We ran HSE06 + Boltzmann transport with a constant relaxation time on L10 PdHg (crystal structure from r2SCAN) (remark: the same calculation in r2SCAN missed its lab check on Hall coefficients for a constant mean free path) and found that its ordinary weak-field Hall coefficient at 295 K (negative if electron-like) (field along a) is -0.625 ×10⁻¹⁰ m³/C, its ordinary weak-field Hall coefficient at 295 K (negative if electron-like) (field along c) is 0.981 ×10⁻¹⁰ m³/C and its ordinary weak-field Hall coefficient at 295 K (negative if electron-like) (averaged over directions) is -0.090 ×10⁻¹⁰ m³/C.
When ScRe2 [P63/mmc] (r2SCAN structure) is calculated with r2SCAN+SOC + Boltzmann transport with a constant relaxation time (remark: the same calculation in r2SCAN missed its lab check on Hall coefficients for a constant mean free path; the mean Hall coefficient's sign depends on the scattering that is assumed), the ordinary weak-field Hall coefficient at 295 K (negative if electron-like) (field along a) is 1.49 ×10⁻¹⁰ m³/C, the ordinary weak-field Hall coefficient at 295 K (negative if electron-like) (field along c) is 6.38 ×10⁻¹⁰ m³/C and the ordinary weak-field Hall coefficient at 295 K (negative if electron-like) (averaged over directions) is 3.12 ×10⁻¹⁰ m³/C.
When Au2InGa2 [P63/mmc] (r2SCAN structure) is calculated with r2SCAN+SOC + Boltzmann transport with a constant mean free path (remark: the same calculation in r2SCAN missed its lab check), the ordinary weak-field Hall coefficient at 295 K (negative if electron-like) (field along a) is 0.403 ×10⁻¹⁰ m³/C, the ordinary weak-field Hall coefficient at 295 K (negative if electron-like) (field along c) is 0.442 ×10⁻¹⁰ m³/C and the ordinary weak-field Hall coefficient at 295 K (negative if electron-like) (averaged over directions) is 0.416 ×10⁻¹⁰ m³/C.
When CuAl2-type dimolybdenum boride (crystal structure from r2SCAN) is calculated with r2SCAN + Boltzmann transport with a constant mean free path (remark: this method missed its lab check; the lattice has imaginary phonons at 295 K in one or more functionals), the ordinary weak-field Hall coefficient at 295 K (negative if electron-like) (field along a) is -1.60 ×10⁻¹⁰ m³/C, the ordinary weak-field Hall coefficient at 295 K (negative if electron-like) (field along c) is -0.194 ×10⁻¹⁰ m³/C and the ordinary weak-field Hall coefficient at 295 K (negative if electron-like) (averaged over directions) is -1.13 ×10⁻¹⁰ m³/C.
We ran PBEsol + Boltzmann transport with a constant relaxation time on La3 Pd4 Si4 [Immm] (r2SCAN-optimized geometry with lattice parameters a < b < c) (remark: the same calculation in r2SCAN missed its lab check on Hall coefficients for a constant mean free path; so anisotropic that a polycrystal's value can lie far from the mean) and found that its ordinary weak-field Hall coefficient at 295 K (negative if electron-like) (field along a) is 2.61 ×10⁻¹⁰ m³/C, its ordinary weak-field Hall coefficient at 295 K (negative if electron-like) (field along b) is 1.58 ×10⁻¹⁰ m³/C, its ordinary weak-field Hall coefficient at 295 K (negative if electron-like) (field along c) is -2.41 ×10⁻¹⁰ m³/C and its ordinary weak-field Hall coefficient at 295 K (negative if electron-like) (averaged over directions) is 0.591 ×10⁻¹⁰ m³/C.
When Ge1 Pt1 Sc1 [Pnma] (r²SCAN geometry, b < a < c setting) is calculated with r2SCAN + Boltzmann transport with a constant mean free path (remark: this method missed its lab check; so anisotropic that a polycrystal's value can lie far from the mean), the ordinary weak-field Hall coefficient at 295 K (negative if electron-like) (field along a) is 3.35 ×10⁻¹⁰ m³/C, the ordinary weak-field Hall coefficient at 295 K (negative if electron-like) (field along b) is 2.22 ×10⁻¹⁰ m³/C, the ordinary weak-field Hall coefficient at 295 K (negative if electron-like) (field along c) is 2.00 ×10⁻¹⁰ m³/C and the ordinary weak-field Hall coefficient at 295 K (negative if electron-like) (averaged over directions) is 2.52 ×10⁻¹⁰ m³/C.
When gallium [Cmcm] (r²SCAN meta-GGA geometry, axes labelled b, c, a from longest to shortest) is calculated with r2SCAN + Boltzmann transport with a constant relaxation time (remark: this method missed its lab check on Hall coefficients for a constant mean free path; the lattice has imaginary phonons at 295 K in one or more functionals; the mean Hall coefficient's sign depends on the scattering that is assumed), the ordinary weak-field Hall coefficient at 295 K (negative if electron-like) (field along a) is 0.055 ×10⁻¹⁰ m³/C, the ordinary weak-field Hall coefficient at 295 K (negative if electron-like) (field along b) is 0.265 ×10⁻¹⁰ m³/C, the ordinary weak-field Hall coefficient at 295 K (negative if electron-like) (field along c) is 0.077 ×10⁻¹⁰ m³/C and the ordinary weak-field Hall coefficient at 295 K (negative if electron-like) (averaged over directions) is 0.132 ×10⁻¹⁰ m³/C.
When Al12 W1 [Im-3] (crystal structure from r2SCAN) is calculated with r2SCAN+SOC + Boltzmann transport with a constant mean free path (remark: the same calculation in r2SCAN missed its lab check), the ordinary weak-field Hall coefficient at 295 K (negative if electron-like) is -6.30 ×10⁻¹⁰ m³/C.
When platinum cobaltate [R-3m] is calculated with RPBE + Boltzmann transport with electron-phonon scattering (remark: the same calculation in r2SCAN missed its lab check on Hall coefficients for a constant mean free path; so anisotropic that a polycrystal's value can lie far from the mean; may not be converged; the functionals disagree on the Hall coefficient's sign), the ordinary weak-field Hall coefficient at 295 K (negative if electron-like) (field along a) is 11.7 ×10⁻¹⁰ m³/C, the ordinary weak-field Hall coefficient at 295 K (negative if electron-like) (field along c) is -1.09 ×10⁻¹⁰ m³/C and the ordinary weak-field Hall coefficient at 295 K (negative if electron-like) (averaged over directions) is 7.42 ×10⁻¹⁰ m³/C.
When Li7Ge2 [Cmmm] (r2SCAN structure, axes c < a < b) is calculated with r2SCAN + Boltzmann transport with a constant mean free path (remark: this method missed its lab check; so anisotropic that a polycrystal's value can lie far from the mean), the ordinary weak-field Hall coefficient at 295 K (negative if electron-like) (field along a) is -13.2 ×10⁻¹⁰ m³/C, the ordinary weak-field Hall coefficient at 295 K (negative if electron-like) (field along b) is -10.2 ×10⁻¹⁰ m³/C, the ordinary weak-field Hall coefficient at 295 K (negative if electron-like) (field along c) is 15.0 ×10⁻¹⁰ m³/C and the ordinary weak-field Hall coefficient at 295 K (negative if electron-like) (averaged over directions) is -2.80 ×10⁻¹⁰ m³/C.
We ran HSE06 + Boltzmann transport with a constant mean free path on Ga2 Mg1 [Pbam] (r2SCAN-relaxed structure, c < a < b) (remark: the same calculation in r2SCAN missed its lab check; so anisotropic that a polycrystal's value can lie far from the mean) and found that its ordinary weak-field Hall coefficient at 295 K (negative if electron-like) (field along a) is 0.460 ×10⁻¹⁰ m³/C, its ordinary weak-field Hall coefficient at 295 K (negative if electron-like) (field along b) is -1.34 ×10⁻¹⁰ m³/C, its ordinary weak-field Hall coefficient at 295 K (negative if electron-like) (field along c) is 8.36 ×10⁻¹⁰ m³/C and its ordinary weak-field Hall coefficient at 295 K (negative if electron-like) (averaged over directions) is 2.50 ×10⁻¹⁰ m³/C.
When Ga1 Rh1 Y1 [Pnma] (r²SCAN geometry, b < a < c setting) is calculated with LAK + Boltzmann transport with a constant mean free path (remark: the same calculation in r2SCAN missed its lab check; so anisotropic that a polycrystal's value can lie far from the mean), the ordinary weak-field Hall coefficient at 295 K (negative if electron-like) (field along a) is 5.11 ×10⁻¹⁰ m³/C, the ordinary weak-field Hall coefficient at 295 K (negative if electron-like) (field along b) is -11.3 ×10⁻¹⁰ m³/C, the ordinary weak-field Hall coefficient at 295 K (negative if electron-like) (field along c) is 3.27 ×10⁻¹⁰ m³/C and the ordinary weak-field Hall coefficient at 295 K (negative if electron-like) (averaged over directions) is -0.970 ×10⁻¹⁰ m³/C.